Calculated properties

clean Ru(0001) versus clean amorphous Al₂O₃, initial uptake of tricarbonyl(trimethylenemethane)ruthenium with no inhibitor, gas-phase precursor at a pressure of 10 Pa by transition-state theory on rev-vdW-DF2//r2SCAN+rVV10 (no better than guessing on published processes) (remark: this method missed its lab check on sticking probabilities; first steps on ideal surfaces, not a film's selectivity; one patch of a glass that a learned potential made; the limits are for a further step that takes 1 s or no time; this approach missed its lab check on selectivity; uptake on Ru(0001) may be too high) → lower bound of the common logarithm of the ratio of the uptake rate on Ru(0001) to that on clean Al₂O₃ at 150 °C 0.7, lower bound of the common logarithm of the ratio of the uptake rate on Ru(0001) to that on clean Al₂O₃ at 250 °C 1.6, lower bound of the common logarithm of the ratio of the uptake rate on Ru(0001) to that on clean Al₂O₃ at 350 °C 2.2, upper limit of log₁₀ of R(Ru(0001))/R(unterminated Al₂O₃) at T = 150 °C 6.7, upper limit of log₁₀ of R(Ru(0001))/R(unterminated Al₂O₃) at T = 250 °C 6.1, upper limit of log₁₀ of R(Ru(0001))/R(unterminated Al₂O₃) at T = 350 °C 5.7